Simulation summary

r²SCAN gives a neutral La interstitial (La(i)) in La2AgIr3Ge4 (space group C222, no. 21) (supercell size: 30 atoms) a density of states N(E) averaged over approximately E_F ± 0.4 eV of 0.516 states/eV per atom. WC gives Sc3Pd2In3 (space group P-62m, no. 189) a density of states N(E) averaged over approximately E_F ± 0.4 eV of 0.602 states/eV per atom. r2SCAN+rVV10 predicts that Ni replacing Co (Ni(Co)) in ThCr2Si2-type LaCo2P2 (Ni doping level: 25%) has a density of states N(E) averaged over approximately E_F ± 0.4 eV of 0.551 states/eV per atom, a net spin magnetic moment per cell of 3.12 Bohr magnetons and a largest local magnetic moment (spin contribution) of 0.933 Bohr magnetons. GGA-PBEsol gives Y3Ni2Zn (space group P4/mmm, no. 123) a density of states N(E) averaged over approximately E_F ± 0.4 eV of 0.695 states/eV per atom. optB88-vdW predicts that a neutral H interstitial defect (H(i)) in ZrIr7 (space group Fm-3m, no. 225) (supercell size: 32 atoms) has a density of states N(E) averaged over approximately E_F ± 0.4 eV of 0.729 states/eV per atom. GAM gives VZn2CdGa3 (space group C2/m, no. 12) a density of states N(E) averaged over approximately E_F ± 0.4 eV of 0.355 states/eV per atom. HSE12 gives a neutral Ba vacancy defect (Vac(Ba)) (9-fold site) in Ba4Sc3O10 (space group I4/mmm, no. 139) (supercell size: 34 atoms) a density of states N(E) averaged over approximately E_F ± 0.4 eV of 0.610 states/eV per atom. r²SCAN gives a neutral Al vacancy defect (Vac(Al)) (next to 3 Al, 4 Pt and 3 Ru) in Ru3Pt4NiAl4 (space group Cm, no. 8) (supercell size: 36 atoms) a density of states N(E) averaged over approximately E_F ± 0.4 eV of 0.700 states/eV per atom.